Calculated properties

rev-vdW-DF2 gives Rh(211) with adsorbed POF3 (remark: some starts fell apart, so it may be short-lived) a shortest adsorbate-to-substrate O–Rh bond distance of 2.06 angstrom, a shortest adsorbate-to-substrate P–Rh bond distance of 2.29 angstrom, a length of the O–P bond in the adsorbed state of 1.78 angstrom and a length of the longest P-F bond within the adsorbed species of 1.66 angstrom.